Computed values

r2SCAN predicts that a (113) slab of titanium gallium germanide (Ti2GaGe3) (Amm2) has a surface energy σ of 1.34 J m⁻².

r2SCAN gives Sr3Rh2 intermetallic (Cmmm) a transport spin polarization (negative if minority spins dominate) of -1 %, a minimum directional plasma frequency of 2.36 eV, an intraband plasma frequency maximised over crystal directions of 3.02 eV, a ρλ figure of merit of 28.7 10⁻¹⁶ Ω m², a resistivity–mean free path product along the most favorable axis of 20.6 10⁻¹⁶ Ω m² and a resistivity scaling figure of merit ρ_0 × λ (worst axis) of 38.8 10⁻¹⁶ Ω m².

HSE06 gives Ga4HgP4Se (R3m) a κ_L along the highest-κ_L direction (BTE, HSE06, 300 K) of 7.93 W/m·K.

r²SCAN+rVV10 gives HgCs2AsI6(210) (Fm-3m) an electron work function of 4.75 eV.

PBEsol predicts that Fe8Co2Ga intermetallic (R3m) has a ρ_ph(300 K) along the most conductive axis of 14.75 uOhm cm, a mean spin polarization of the phonon-limited electrical conductivity of 82 %, a magnitude of the average transport spin polarization (electron–phonon scattering only) of 82 % and a highest spin polarisation of the phonon-limited conductivity along any direction of 83 %.

r2SCAN gives CuPt-ordered AlGaAs2 a r2SCAN λ_ep at a hole doping of 0.1 h⁺/atom of 0.36, a r2SCAN logarithmically averaged phonon energy ħω_log at a doping of 0.1 holes per atom of 17.3 meV, a T_c (anisotropic, r2SCAN, 0.1 holes/atom) of 0.3 K and a superconducting critical temperature T_c at a hole concentration of 0.1 per atom in r2SCAN of 0.3 K.

AMSET (on HSE06's bands) gives Bi2SeS2 (R3m) (wavelength: 940, thickness: 800, diameter: 10, bias: 2.8, gap: HSE06, bands: hse06) an electron drift mobility in the photodiode of 184.7 cm²/(V s) and a mobility μ_p of holes in the photodiode material of 77.2 cm²/(V s).

derived from AMSET without the carriers' screening of phonons (r²SCAN's bands fitted to HSE06's, with spin-orbit coupling), and from the phonons' Boltzmann equation (r²SCAN+rVV10) predicts that PbGeO3 (R-3) has a dimensionless figure of merit at 900 K, optimised over electron concentration, with the phonon thermal conductivity scaled from 300 K of 0.139.

r2SCAN predicts that CuZr4S8 (P3m1) has a density of 4.04 g cm⁻³, an energy relative to competing phases of 26 meV atom⁻¹, a cohesive energy of 5.51 eV per atom and a DOS at the Fermi level of 0.41 per eV per atom.

Boltzmann equation in r²SCAN+U predicts that calcium vanadium oxide (Ca2V3O8) (C2/m) (remark: without scattering by spins) has a ratio of maximum to minimum directional lattice thermal conductivity at 300 K from the Boltzmann transport equation with r2SCAN+U of 1.16, a lowest directional κ_L at 300 K (r2SCAN+U, phonon BTE) of 5.49 W/m·K and an isotropically averaged lattice contribution to the thermal conductivity at 300 K (DFT+U, r2SCAN functional) of 5.79 W/m·K.

Measurements on Ga3Sc2Y3O12 (Ia-3d) find a density of 5.2 g/cm³ (garnet). r2SCAN predicts that Ga3Sc2Y3O12 garnet has a density of 5.18 g cm⁻³, an energy relative to competing phases of -23 meV atom⁻¹ and a cohesive energy of 6.41 eV per atom.

r2SCAN predicts that monoclinic V6C5 (C2/m) has a K_0 of 248 GPa.

r²SCAN+rVV10, Reuss's bound at 300 K predicts that ZnAlPS (R3m) has a vdW-corrected r2SCAN Reuss bound on the bulk modulus at T = 300 K of 83.0 GPa.

ensemble Monte Carlo (on r²SCAN's valleys corrected by HSE06) predicts that Mg3Ga2Se6 (C2) (bands: hse06, direction: fastest, kelvin: 300, field: 100, length: 50) has an electron peak velocity v_peak of 1.52 10⁷ cm/s, an electric field to reach 90% of the maximum electron drift velocity of 49 kV/cm, a field strength at which the electron drift velocity v_d peaks of 68 kV/cm, an electron drift velocity reduction from E_peak to 2E_peak of 24 %, a v_drift (electrons, F = 100 kV/cm) of 1.35 10⁷ cm/s and an average energy per electron in an electric field of 100 kV/cm of 0.359 eV.

r2SCAN predicts that GaZn2O2N (P63mc) has a density of 5.86 g cm⁻³, an energy relative to competing phases of 4 meV atom⁻¹ and a cohesive energy of 4.02 eV per atom.

r²SCAN, with independent particles predicts that MgAl2Ge2 (P-3m1) has a film k at 193 nm of 2.56, a Re(ñ) of the film at 193 nm of 0.61 and a thickness for OD 3 at 193 nm of 45 nm.

phonons at Γ and the response to a field (r²SCAN) gives magnesium cadmium zinc telluride (MgCdZn2Te4) (I-4) (temperature: 900, bands: hse06, carriers: holes, doping: 19) a total (electronic + ionic) dielectric constant passed to AMSET of 9.7 and an effective polar phonon energy of 24 meV.

r2SCAN predicts that neodymium gadolinium aluminum oxide (Nd3GdAl4O12) (Pm) has a volume per atom of 10.6 Å3/atom.

r2SCAN predicts that SrFe2OS2 (Pmmn) (remark: without scattering by spins) has a κ_L along a at 300 K (BTE, r2SCAN) of 5.49 W/m·K, a b-axis lattice thermal conductivity at 300 K from the Boltzmann transport equation with r2SCAN of 3.87 W/m·K, a lattice thermal conductivity κ_L in the c direction at 300 K from the phonon BTE with the r2SCAN functional of 3.79 W/m·K, a κ_L (avg., isotopically pure, 300 K, r2SCAN-BTE) of 4.40 W/m·K and a lattice thermal conductivity along the most conductive direction at 300 K (BTE, r2SCAN) of 5.49 W/m·K.

HSE06 predicts that SnGa4Sb2Te (I-42m) has a smallest HSE06 direct gap between the first and second conduction bands near the band edge (up to 5 eV) of 0.12 eV.

HSE06 predicts that strontium copper oxide (SrCu3O4) (Pm-3n) (temperature: 300) has a four-phonon scattering fraction for heat-carrying phonons at 300 K (BTE, HSE06) of 3.0 % and a thermal-conductivity-weighted median phonon mean free path at 300 K from HSE06 BTE calculations of 37.7 nm.

Boltzmann equation in r²SCAN predicts that Sn3Zn3Cu6Se4S8 (Cm) has a κ_L,max/κ_L,min at 300 K (r2SCAN, BTE) of 1.29, a lattice thermal conductivity along the least conductive direction at 300 K (BTE, r2SCAN) of 5.96 W/m·K, a r2SCAN BTE mode-averaged phonon linewidth normalized by frequency at 300 K of 2.33 % and a Tr(κ_L)/3 (r2SCAN, T = 300 K) of 6.79 W/m·K.

r2SCAN gives antiperovskite CuCo3N(211) a surface energy σ of 2.11 J m⁻².

r2SCAN predicts that Mg3Pd4Bi intermetallic (R-3m) has a net magnetization of 0.00 Bohr magnetons per atom.